Calculated properties

When a free-standing 2D crystal of WSSe is calculated with GGA-PBEsol (remark: doubtful), the work function φ is 4.83 eV.
When a free-standing 2D crystal of AgF2 is calculated with rSCAN, the work function φ is 7.27 eV.
When a free-standing 2D crystal of HfSnSe4 is calculated with GGA-PBE, the work function φ is 6.00 eV.
We ran revPBE on a free-standing 2D crystal of ReSSe (remark: doubtful) and found that its work function φ is 4.12 eV.
We ran PBE+SOC on a sheet of TaMoSe4 and found that its work function φ is 5.38 eV.
When a sheet of TaAsCl (+1.6% uniaxial strain along a shortest lattice vector) is calculated with GGA-PBE (remark: doubtful: the cells may differ in a second way, such as a distortion that only some of them made, so their differences needn't come from the stated change), the work function φ is 5.09 eV.
We ran rSCAN on a free-standing 2D crystal of MoReS2Se2 (uniaxial strain of +1.5% in the sheet plane, transverse to the shortest primitive vector) (remark: doubtful) and found that its work function φ is 4.95 eV.
When a free-standing 2D crystal of TaWSe4 is calculated with GGA-PBE, the work function φ is 5.30 eV.
When a sheet of FeTe is calculated with r2SCAN meta-GGA (remark: doubtful), the work function φ is 4.84 eV.
We ran GGA-PBEsol on a free-standing 2D crystal of HfVSe2Te2 (remark: doubtful) and found that its work function φ is 5.20 eV.
When a free-standing 2D crystal of CoNiO4 (uniaxial strain ε_xx = -2%, x ∥ shortest lattice vector) is calculated with GGA-PBEsol, the work function φ is 7.62 eV.
We ran GGA-PBEsol on a sheet of Fe2BiCl (remark: doubtful) and found that its work function φ is 4.36 eV.
We ran GGA-PBE on a free-standing 2D crystal of NbSe2 (+2% equibiaxial in-plane strain) and found that its work function φ is 5.60 eV.
We ran GGA-PBEsol on a free-standing 2D crystal of HfSnSe2Te2 (uniaxial strain of +4% in the sheet plane, transverse to the shortest primitive vector) (remark: doubtful) and found that its work function φ is 5.62 eV.
When a free-standing 2D crystal of TiSSe is calculated with GGA-PBEsol, the work function φ is 5.48 eV.
When a sheet of AuSb is calculated with PBE+D3(BJ) (remark: doubtful), the work function φ is 4.09 eV.
When a free-standing 2D crystal of HfVS4 (uniaxial strain of -0.8% in the sheet plane, transverse to the shortest primitive vector) is calculated with GGA-PBE, the work function φ is 5.90 eV.
We ran r2SCAN meta-GGA on a free-standing 2D crystal of Nb3WS4Se4 (uniaxial strain of +3% in the sheet plane, transverse to the shortest primitive vector) (remark: doubtful) and found that its work function φ is 5.70 eV.
When a free-standing 2D crystal of VZrSe4 (+2.4% equibiaxial in-plane strain) is calculated with revPBE, the work function φ is 5.61 eV.
We ran GGA-PBEsol on a free-standing 2D crystal of LuLaTe6 (remark: doubtful) and found that its work function φ is 5.03 eV.
We ran GGA-PBE on a free-standing 2D crystal of TiSnSe4 (-1.5% equibiaxial in-plane strain) and found that its work function φ is 5.67 eV.
When a free-standing 2D crystal of MoReSe4 is calculated with optB88-vdW, the work function φ is 4.58 eV.
When a free-standing 2D crystal of GeSSe (uniaxial strain of -2.4% in the sheet plane, transverse to the shortest primitive vector) is calculated with GGA-PBE (remark: doubtful), the work function φ is 5.48 eV.
We ran PBEsol+SOC on a free-standing 2D crystal of ordered ReS1.5Se0.5 (constrained to the W2S3Se lattice) (remark: doubtful) and found that its work function φ is 4.43 eV.